When RbMnHP₃O₁₀ (space group C2, No. 5) is calculated with r2SCAN+U, the mean Bader basin volume (Rb) is 28.3 Å³, the mean Bader basin volume (Mn) is 7.8 Å³, the mean Bader basin volume (H) is 1.2 Å³, the mean Bader basin volume (P) is 2.9 Å³ and the mean Bader basin volume (O) is 16.7 Å³.